Calculated properties

compound; space group; method; optical reflectivity R at 450 nm [%]; optical reflectivity R at 550 nm [%]; optical reflectivity R at 633 nm [%]; optical reflectivity R at 650 nm [%]
ZrCrB; P4/nmm, No. 129; r2SCAN; 53; 58; 62; 62
titanium(III) sulfide (Ti2S3); P-31c, No. 163; r2SCAN; 29; 33; 28; 28
La3Ag2Zn2Si4; Immm, No. 71; r2SCAN; 50; 51; 50; 49
Nb6RuAu; Pm-3, No. 200; r2SCAN; 65; 67; 68; 69
YPt3Sn; I4mm, No. 107; r2SCAN; 53; 55; 55; 55
MgRhIrIn; F-43m, No. 216; r2SCAN; 49; 52; 56; 56
Ca2AuAs2; C2/m, No. 12; r2SCAN; 43; 38; 42; 43
LaScSe2; R-3m, No. 166; r2SCAN; 10; 25; 47; 52
BaCaPtAl; R3m, No. 160; r2SCAN+rVV10; 53; 56; 63; 64
Ac2RhBr; R-3m, No. 166; r2SCAN+rVV10; 34; 30; 36; 37
Y4GeBi2Se; P2/m; r2SCAN+rVV10; 35; 35; 38; 39
Y2Ni4AuAs3; P-4m2; r2SCAN; 46; 48; 47; 48
Ca4Pd3Sb8; P-4m2; r2SCAN+rVV10; 53; 70; 75; 75
CaYS2; P63/mmc, No. 194; r2SCAN; 7; 17; 28; 29
Ba3Nb2O7; Cmmm; r2SCAN+rVV10; 7; 2; 26; 35
ZrMnNi; Imma, No. 74; r2SCAN; 53; 59; 56; 57
ZrPd12Sn3; P4/mmm; r2SCAN; 61; 65; 64; 64
YPt2B2; C2/c, No. 15; r2SCAN; 38; 44; 47; 47
WMo2; C2/m, No. 12; r2SCAN; 59; 57; 58; 58
TiTaVIr; F-43m, No. 216; r2SCAN; 59; 61; 60; 60
CaAu3InAl; C2/c, No. 15; r2SCAN; 68; 71; 72; 72
La2Zn3Al5; Ibam, No. 72; r2SCAN; 60; 58; 59; 58
ordered TiGe1.5Si0.5; Pmma, No. 51; r2SCAN; 53; 52; 53; 53
Pd4Au3; Immm, No. 71; r2SCAN; 54; 60; 64; 65